Simulation summary

Task: estimate the r2SCAN+rVV10 result for a nonpolar o-phase (Pbcn) HfO2 (111) film with 5 layers of metal ions and vacuum on both sides (indexed on a 4.9 × 5.7 × 5.2 Å cell, with 2 × (O replaced by NH) on each face per 48 Å² cell) (remark: not checked against measurements; it may have no barrier to the lower form; sensitive to the arrangement of H; only metastable).
Answer: average bond distance in metal layer 1 counting from the face with the higher vacuum energy 2.065 Å, average bond distance in metal layer 2 counting from the face with the higher vacuum energy 2.082 Å, average bond distance in metal layer 3 counting from the face with the higher vacuum energy 2.078 Å, average bond distance in metal layer 4 counting from the face with the higher vacuum energy 2.095 Å and average bond distance in metal layer 5 counting from the face with the higher vacuum energy 2.099 Å